Calculated properties

Formula  System  Method  Hole mass (harmonic mean over directions) [m_e]
B1 SrS  (001)-plane biaxial strain: +1.5%  PBE  0.531